## Si2GeN4 (P2_1/m), (010)-oriented surface, 7.5 Å film
HSE06@PBE results
theoretical band gap: 2.16 eV